First-principles data

Formula & Symmetry & Functional & ΔEf [eV per atom] \\
\hline
Os₄Nd₃Ge₁₃ & Pm-3n & r2SCAN meta-GGA & -0.32 \\